First-principles data

r²SCAN predicts that Na4AuH3 in Fmmm (remark: doubtful: it includes the strain energy of another functional's geometry) has a formation enthalpy of -0.18 eV per atom.

SevenNet-l3i5 (machine-learned potential) predicts that SrHOCl in C2/m has a formation enthalpy of -2.14 eV per atom.

rMS-RPBEl gives tetragonal ZnPd<sub>2</sub>Ag in P4/mmm (started as P4/mmm) a formation enthalpy of -0.35 eV per atom.

MACE-MPA-0 (machine-learned potential) predicts that orthorhombic IrAsTe in Pmn2<sub>1</sub> has a formation enthalpy of -0.43 eV per atom.